First-principles data

compound, space group, case, functional, remark, top zone-centre optical mode [cm-1]
Ga3Al2N4P, Cm, biaxially strained by -1% in the (010) plane, DFT-PBEsol, without LO-TO splitting, 695
Pd2Ag2Al, I4/mmm, -, DFT-PBEsol, without LO-TO splitting, 337